At the HSE06 level, PmCuMgSe3 (P2_1/m, no. 11) (remark: 4f levels left out) shows a calculated band gap of 1.46 eV. At the GW (G0W0@r2SCAN) level, GaAlN2 (I-42d) shows a calculated band gap of 4.72 eV. At the HSE06 level, Ta3AsP6O24 (R3, no. 146) shows a calculated band gap of 3.97 eV. At the r2SCAN level, NaNdGa4S8 (Fddd, no. 70) (remark: 4f levels left out) shows a calculated band gap of 2.43 eV. According to HSE06, Li2Tl2PaSe4 (C2/m, no. 12) has a calculated band gap of 2.07 eV. At the HSE06 level, NdUBr6 (Amm2, no. 38) (remark: 4f levels left out) shows a calculated band gap of 1.76 eV. In experiments on AgSbSe2 (Fm-3m), the band gap is 0.58 eV (298 K). According to HSE06, AgSbSe2 (I41/amd) has a calculated band gap of 0.00 eV. At the HSE06 level, CaWF5 (C2/c, no. 15) shows a calculated band gap of 3.26 eV. According to HSE06, KLiTcCl6 (P-31c) has a calculated band gap of 3.32 eV. According to HSE06, C9H13N5O5 (P2_1, no. 4) has a calculated band gap of 3.58 eV. According to r2SCAN, Hf4Ir5Zn (P4/mmm, no. 123) has a calculated band gap of 0.00 eV. At the HSE06 level, SrFeF6 (P-1) shows a calculated band gap of 1.98 eV.